Calculated properties

formula	space group	case	theory	result
AlPt<sub>2</sub>Nb	Fm-3m	fixed NbRu<sub>2</sub>Al cell	MS1	N(E) within ~0.2 eV of E<sub>F</sub> 0.707 states/eV per atom; Fermi velocity averaged over the Fermi surface 4.991 10⁵ m/s
MoTa<sub>2</sub>Ti	Fm-3m	-	PBEsol	N(E) within ~0.2 eV of E<sub>F</sub> 1.437 states/eV per atom; Fermi velocity averaged over the Fermi surface 4.614 10⁵ m/s; isotropic shear modulus μ (Hill approximation) 62.46 GPa; Hill-averaged Young's modulus 169.8 GPa; total energy with respect to the Immm structure 19.85 meV/atom; Poisson's ratio (Voigt–Reuss–Hill average) 0.359
Al<sub>2</sub>CuNi	P4/mmm	+2% equibiaxial strain in (001)	LAK	N(E) within ~0.2 eV of E<sub>F</sub> 0.233 states/eV per atom; Fermi velocity averaged over the Fermi surface 9.322 10⁵ m/s
CrMoFe2As4	Pm	-	vdW-DF2	N(E) within ~0.2 eV of E<sub>F</sub> 0.716 states/eV per atom; near-E<sub>F</sub> spin polarization -44.12 %; largest single-site spin moment (m<sub>max</sub>) 2.149 μB
Y5BSe4	I4/m	-	WC	N(E) within ~0.2 eV of E<sub>F</sub> 0.342 states/eV per atom
Al<sub>2</sub>CuMo	P4/mmm	+1.2% equibiaxial strain in (100)	LDA	N(E) within ~0.2 eV of E<sub>F</sub> 0.658 states/eV per atom; Fermi velocity averaged over the Fermi surface 3.233 10⁵ m/s; E<sub>strain</sub> 2.215 meV/atom; average in-plane normal stress (+ tensile, − compressive) 2.182 GPa
Zr2Ag2Ga3Sn	Fmmm	-	HSE06	N(E) within ~0.2 eV of E<sub>F</sub> 0.296 states/eV per atom
Sn<sub>3</sub>PtSr	I4mm	fixed SrPtGe<sub>3</sub> cell	LDA	N(E) within ~0.2 eV of E<sub>F</sub> 0.274 states/eV per atom
Al<sub>3</sub>Mo<sub>4</sub>	Fmmm	-	vdW-DF2	N(E) within ~0.2 eV of E<sub>F</sub> 0.569 states/eV per atom
LaAu2SbAs	P4/nmm	-	AM05	N(E) within ~0.2 eV of E<sub>F</sub> 0.349 states/eV per atom
rock salt tantalum monocarbide	-	-3.6% equibiaxial strain in (111)	rev-vdW-DF2	N(E) within ~0.2 eV of E<sub>F</sub> 0.290 states/eV per atom; Fermi velocity averaged over the Fermi surface 10.05 10⁵ m/s; E<sub>strain</sub> 63.30 meV/atom; average in-plane normal stress (+ tensile, − compressive) -26.71 GPa
Al<sub>2</sub>In<sub>3</sub>P<sub>5</sub>	C2/m	-	GAM	N(E) within ~0.2 eV of E<sub>F</sub> 0.438 states/eV per atom
GaInTi<sub>4</sub>C<sub>2</sub>	R-3m	fixed Hf<sub>4</sub>InGaC<sub>2</sub> cell	vdW-DF3-opt2	N(E) within ~0.2 eV of E<sub>F</sub> 0.442 states/eV per atom
NiRu<sub>2</sub>W<sub>3</sub>	P4/mmm	-	HSE06	N(E) within ~0.2 eV of E<sub>F</sub> 0.624 states/eV per atom; isotropic shear modulus μ (Hill approximation) 131.7 GPa; Hill-averaged Young's modulus 346.4 GPa; C<sub>11</sub> 563.7 GPa; C<sub>12</sub> 134.5 GPa; C<sub>13</sub> 249.3 GPa
HfTiW2Si2	Amm2	-	r²SCAN	N(E) within ~0.2 eV of E<sub>F</sub> 0.494 states/eV per atom
tetragonal UFe2P2	P4/nmm	-	PBEsol+SOC	N(E) within ~0.2 eV of E<sub>F</sub> 1.208 states/eV per atom; largest single-site spin moment (m<sub>max</sub>) 0.084 μB; magnitude of the largest atomic orbital magnetic moment 0.102 μB